LDA run on w-BN in P63mc, P substituting for N, 1 in 18 finished: lattice constant a = 2.568 Å, lattice constant c = 4.251 Å, mean distance from the doped site to its 4 nearest neighbours = 1.781 Å, change in volume per atom = 5.028 %
PET-OMat-S (machine-learned potential) run on TaWMo in Fmm2, #42, (100) facet, film thickness 6.4 Å finished: surface energy = 3.4 J/m²